Calculated properties

r2SCAN+rVV10 run on CaBeSn2As4 in No. 82 finished: E_f = -0.32 eV per atom
r²SCAN run on Sr4ZnIr3O12 in No. 2 finished: calculated density = 7.99 g/cm^3, decomposition energy (negative if stable) = 25 meV atom⁻¹, E_coh = 5.11 eV per atom, density of states at the Fermi level = 0.15 per eV per atom
r²SCAN run on ScMo in No. 129 finished: net magnetic moment μ = 0.00 μB/atom
r2SCAN+U run on Gd3CuO6 in No. 38 finished: calculated density = 7.27 g/cm^3, decomposition energy (negative if stable) = 64 meV atom⁻¹